Simulation summary

Crystal, Space group, Case, Theory, Result
YNbO4 (yttrium niobate), P-4m2, -, PBEsol, min. optical phonon freq. at Γ (imag. as negative) -191.6 cm⁻¹; average electronic part of the relative permittivity 6.691
ordered Ga0.5Al0.5N, P3m1, "(11-20) biaxial strain, ε = -1%", PBE+D3, min. optical phonon freq. at Γ (imag. as negative) 195.4 cm⁻¹
GaI3O9, P6_3, in the AlI3O9 lattice, PBEsol, min. optical phonon freq. at Γ (imag. as negative) 71.07 cm⁻¹; average electronic part of the relative permittivity 4.777; direction-averaged n(0) 2.186; optical anisotropy Δn (ne − no) -0.079
Bi2NiZn, P-3m1, -, vdW-DF-C09, min. optical phonon freq. at Γ (imag. as negative) 84.04 cm⁻¹
ordered In0.5Ga0.5P0.5Sb0.5, P3m1, in the InGaAsSb lattice, LDA, min. optical phonon freq. at Γ (imag. as negative) 43.50 cm⁻¹
Eu3STe2, P-3m1, -, SevenNet-l3i5 (machine-learned potential), min. optical phonon freq. at Γ (imag. as negative) 52.12 cm⁻¹
ordered PtNiGe0.5Si1.5, Pm, -, PET-OMat-S (machine-learned potential), min. optical phonon freq. at Γ (imag. as negative) 66.29 cm⁻¹
wurtzite SiGe, P63mc, +1% uniaxial strain along [1-100], LDA, min. optical phonon freq. at Γ (imag. as negative) 70.85 cm⁻¹
SnCuNi2, Amm2, -, PET-OMat-S (machine-learned potential), min. optical phonon freq. at Γ (imag. as negative) 79.97 cm⁻¹
InLuLi2O4, I-4m2, in the Li2ScInO4 lattice, r2SCAN, min. optical phonon freq. at Γ (imag. as negative) 94.35 cm⁻¹
In6Se7, P2_1/m, -, PET-OMAD-S (machine-learned potential), min. optical phonon freq. at Γ (imag. as negative) 20.63 cm⁻¹
Al2Ru, I4/mmm, P = 8 GPa, PBE, min. optical phonon freq. at Γ (imag. as negative) 268.8 cm⁻¹
CSi3O8, Fmm2, -, MACE-MPA-0 (machine-learned potential), min. optical phonon freq. at Γ (imag. as negative) -162.1 cm⁻¹
ZrGeO4 (zirconium germanate), P-4m2, -, SevenNet-0 (machine-learned potential), min. optical phonon freq. at Γ (imag. as negative) -140.2 cm⁻¹
WCuO3, Pm-3m, in the LiWO3 lattice, PBEsol, min. optical phonon freq. at Γ (imag. as negative) -78.67 cm⁻¹
PbMgSe2, R3m, -, RPBE, min. optical phonon freq. at Γ (imag. as negative) 30.75 cm⁻¹